{"formula": "BaAu2SnS2Se2", "sg": "C2", "xc": "PET-OMAD-S (machine-learned potential)", "remark": "without LO-TO splitting", "top zone-centre optical mode [1/cm]": 313}
{"formula": "CsNaLiSb", "sg": "R3m", "xc": "B3PW91", "atomic volume [Å³ per atom]": 39.0}
{"formula": "YMn2SiP", "sg": "I4mm", "xc": "GGA-PBEsol", "density of states within about 0.2 eV of the Fermi energy [states/eV per atom]": 0.614, "spin polarisation in the vicinity of the Fermi level [%]": -29.02, "polycrystalline shear modulus in the Voigt-Reuss-Hill approximation [GPa]": 88.91, "Young's modulus (Voigt–Reuss–Hill average) [GPa]": 224.6, "elastic tensor component C11 [GPa]": 251.2, "elastic tensor component C12 [GPa]": 133.1}
{"formula": "Pt4Zn", "sg": "I4/m", "xc": "MS-PBEl", "ΔH_f [eV atom⁻¹]": -0.22}
{"formula": "In5AlSb6", "sg": "P3m1", "xc": "PET-MAD-S 1.6 (machine-learned potential)", "ΔH_f [eV atom⁻¹]": -0.22}
{"formula": "ScZn2", "sg": "P6/mmm", "case": "-3% biaxial strain in the (0001) plane, other dimensions held", "xc": "GGA-PBEsol", "remark": "without LO-TO splitting", "top zone-centre optical mode [1/cm]": 264}
{"formula": "Rh2Ga2Sn", "sg": "P-3m1", "xc": "GGA-PBEsol", "minimum optical phonon frequency ω_min at the Γ point (imaginary modes negative) [1/cm]": 95.67}
{"formula": "ZrNiSi", "sg": "Imma", "xc": "GGA-PBEsol", "remark": "without LO-TO splitting", "top zone-centre optical mode [1/cm]": 427}
{"formula": "HfIr2Ga", "sg": "I4/mmm", "case": "-2.4% biaxial (001) strain at constant perpendicular cell length", "xc": "LDA", "calculated band gap [eV]": 0.00}
{"formula": "Cu2AlInSeSTe2", "sg": "P1", "xc": "r²SCAN", "average nearest-neighbor distance around In (CN = 4) [angstrom]": 2.681}
{"formula": "FePtF6", "sg": "R-3", "xc": "r²SCAN", "ΔH_f [eV atom⁻¹]": -1.94}
{"formula": "TaW2MoP4", "sg": "C2", "xc": "HSE12s", "density of states within about 0.2 eV of the Fermi energy [states/eV per atom]": 0.449}